Calculated properties

Hf on Si's site near the interface of monoclinic HfO2(001) on amorphous SiO2, 1.6 Å into the amorphous SiO2 from interface 2, at a site bonded to 4 O by HSE06 hybrid DFT (remark: one site in one model; its depth differs with its charge) => net spin moment (charge state +1) 1 μB, length of the Hf atom's shortest bond, to O (charge state +1) 1.866 Å, intrinsic atomic orbital (IAO) charge of the Hf atom (charge state +1) 1.71 e, largest Hirshfeld spin of one atom, on O (charge state +1) 0.86 μB
NiI/NiAl(100) (Al-terminated) by rev-vdW-DF2 (remark: this method missed its lab check) => formation energy (against Ni(s), HI(g) and H2(g)) -2.54 eV